DFT results

Formula & System & Theory & Remark & ¹⁷O quadrupolar coupling constant C_Q [MHz] \\
\hline
low-density a-InGaZnO$_4$ (ρ = 5.24 g/cm³) & O atom (bonded to 1 In and 2 Zn at 1.88 to 2.03 Å), defect-free, quenched sample 7 & r²SCAN with semicore states & such values missed their lab check; a learned potential made the glass & 5.25 \\